First-principles data

Crystal & Case & Theory & Remark & a [Å] & Lattice constant c [Å] \\
\hline
layered hexagonal (held flat) Al0.67Sc0.33N with Zn on 8.33% of the cation sites and Hf on 8.33% of the cation sites & stress-free, one quasi-random Al24Sc16Hf4Zn4N48 cell & LDA & not checked against measurements & 3.451 & 4.318 \\
Sr/Ge co-substituted GaN in the layered hexagonal phase, kept flat, with cation-site fractions of 16.7% and 16.7%, respectively & cell and ions relaxed to zero stress, single Ga$_{32}$Sr$_{8}$Ge$_{8}$N$_{48}$ SQS cell & r2SCAN+rVV10 & not checked against measurements & 3.457 & 4.883 \\